## Si(001)-(2×1) with all other surface sites capped by H, reaction SiH3CH3(g) → SiH3* + CH3* (dissociative adsorption) at the two atoms of one dimer (bare Ge and bare Ge), lateral cell area of 2.36 nm²
r2SCAN+rVV10 results
remark: not checked against measurements
adsorption energy before reaction (negative if bound): -0.48 eV
reaction energy (from the separated reactants to the product): -1.73 eV